HSE06 ΔSCF on r2SCAN+rVV10 geometries predicts that a surface Al atom (bonded to 5 O; 1.6 Å below the adsorbate-free surface's top heavy atom) beside reacted WF6 (split into F4W (on Al and O) and 2 × F (on Al)) on clean α-Al2O3(0001) slab (adsorbed at an areal density of 0.73/nm²) (remark: its lab check passed, but had no case like this; its calibration, in a metal, may not carry over; other products may be lower) has an Al 2p3/2 binding energy (referenced to the vacuum level of the adsorbate-free surface, calibrated to one measured line) of 79.47 eV.